(100) tetragonal hafnia surface, film 9.0 angstroms in thickness by DFT (r2SCAN) (remark: doubtful: it includes the strain energy of another functional's geometry) → surface formation energy 1.79 J m-2
cubic In3GaP4 in P-43m by DFT (r2SCAN) → a-axis length 5.790 Å
SiGe in P3m1, neutral Ge vacancy, 36-atom cell by DFT (LDA) → computed HOMO-LUMO gap 0.000 eV
VTaSe4 in Cmmm, (100) surface, 8.7 Å film by PET-OMat-S (machine-learned potential) → surface formation energy 0.22 J m-2
monoclinic ZrPtS2Se2 in Pm, two-dimensional (2D) nanosheet, 1-layer by rev-vdW-DF2 (remark: doubtful) → IP 5.56 eV
orthorhombic In3GaSb2P2 in Cmm2 by DFT-PBEsol → formation energy from the elements -0.11 eV atom⁻¹
cadmium selenide, (110) thin film, ~9 Å thick, outermost Se replaced by Te by DFT (LDA) → electron affinity (EA) 4.40 eV
tetragonal cadmium diarsenide in I4_122, neutral arsenic interstitial, 24-atom host supercell, As-rich regime by SevenNet-l3i5 (machine-learned potential) → energy of formation 0.80 eV
(010) monoclinic In2AlP2As surface in Cm, film 10.3 angstroms in thickness by PBE+D3 (remark: doubtful: it includes the strain energy of another functional's geometry) → surface formation energy 0.82 J m-2
hexagonal CsLuS2 in P6_3/mmc by PBEsol+D3 → computed electronic band gap 1.85 eV
rhombohedral LuScPCl in R3m by MACE-MPA-0 (machine-learned potential) (remark: doubtful: it relaxed to a cell whose proportions differ from the given one's by over 8%) → atomic volume 21.1 Å3/atom
cubic NbLi in Pm-3m by DFT-PBEsol → a-axis length 3.092 Å, theoretical density 5.611 g/cc, mean nearest-neighbour (NN) spacing 2.677 Å, average distance from Nb to its 8 nearest neighbors 2.677 Å
(010) monoclinic HZO surface in Pc, film 5.0 angstroms in thickness by DFT (r2SCAN) → surface formation energy 1.83 J m-2
FeCo, (110) thin film, approximately 8 Å thick by DFT-PBEsol → vacuum work function 5.01 eV
Co4GeSi3 in R3, Zn substituting for Co (next to 6 Co, 1 Ge and 6 Si), 1 in 16 by DFT-PBE → substitutional energy 2.19 eV
(11-20) trigonal calcium nitride hydride surface in P-3m1, film 7.0 angstroms in thickness by DFT-PBE → IP 2.38 eV
NaLiH4N2 in Fdd2, (010) surface, 8.4 Å film by PBEsol+D3(BJ) → electron affinity (EA) 1.69 eV
trigonal Hf3TaNb2N6 in P3m1 by DFT (LDA) → a-axis length 3.015 Å, cell length c 16.28 Å
TlGaSSe, two-dimensional (2D) nanosheet by PBE+D3(BJ) (remark: doubtful) → IP 5.24 eV
ε-ZrH2 in I4/mmm by DFT-PBEsol → DOS near EF (about ±0.4 eV) 0.219 states/eV per atom
WHf3Se8 in Pmm2 by rev-vdW-DF2 → computed electronic band gap 0.00 eV
(100) tetragonal LaPd2Sb2 surface in P4/nmm, film 4.6 angstroms in thickness by DFT (r2SCAN) → DOS near EF (about ±0.2 eV) 0.520 states/eV per atom
tetragonal RhAl3 in P4/mmm by DFT-PBE → atomic volume 15.3 Å3/atom
trigonal Hf3ZrSe8 in P-3m1, neutral vacancy on the hafnium sublattice (site 1 of 2), 36-atom supercell by PBE+D3(BJ) → avg. 1NN radial relaxation around the defect (+ outward, − inward) -0.130 Å, maximum atomic displacement in the host lattice 0.136 Å
hexagonal ZnAg3 in P6_3/mmc, zinc-site copper, 25% Cu-doped by LDA (VWN) → DOS near EF (about ±0.4 eV) 0.293 states/eV per atom
monoclinic Hf5CP2N2 in Cm by DFT (LDA) → DOS near EF (about ±0.4 eV) 0.321 states/eV per atom
TiCo2Be in Fm-3m, (110) surface, 3.9 Å film by DFT-PBE → computed electronic band gap 0.00 eV
stannite CuZn2InSe4, neutral vacancy on the zinc sublattice, 32-atom supercell by DFT (r2SCAN) → computed max. energy gap near EF 0.952 eV, computed HOMO-LUMO gap 0.000 eV
monoclinic In2Ga2AlP5 in Cm, neutral indium on the gallium site (site 1 of 2), 30-atom supercell by HSE06@PBE → computed max. energy gap near EF 1.822 eV, computed HOMO-LUMO gap 1.822 eV
FeCo2NiB2 in Fmm2 by PET-OMat-S (machine-learned potential) → isotropic shear modulus μ (Hill approximation) 103.3 GPa, VRH Young's modulus 271.6 GPa, VRH Poisson's ratio 0.315, longitudinal sound speed in the polycrystalline material 6.917 km/s, polycrystalline transverse sound velocity 3.594 km/s, elastic-constant Debye temperature TD 580.1 K
A15 vanadium-gallium in Pm-3n by DFT (r2SCAN) → maximum site-projected spin moment 0.436 μB
(110) orthorhombic HfTiGe2Si2 surface in F222, film 10.7 angstroms in thickness by DFT-PBEsol → vacuum work function 4.10 eV